[DFT (r2SCAN)] intermetallic Sc2Pd5Cu (space group Pbam): interband ε2 (3 eV) = 15, interband ε2 (5 eV) = 7.7
[DFT (r2SCAN)] intermetallic Lu2Au (space group Pnma): colour CIELAB (L*) = 77, colour CIELAB (a*) = -2, colour CIELAB (b*) = 5, colour CIELAB (C*) = 5